First-principles data

| crystal | space group | theory | remark | energy of mixing from Lu2CCl2 and Sc2CCl2 in the R-3m structure [meV/atom] |
|---|---|---|---|---|
| monoclinic C2Cl4LuSc3 | Pm | MS-PBEl | doubtful: it includes the strain energy of another functional's geometry | 3.951 |
| monoclinic CCl2LuSc | P2/m | LAK | doubtful: it includes the strain energy of another functional's geometry | 8.416 |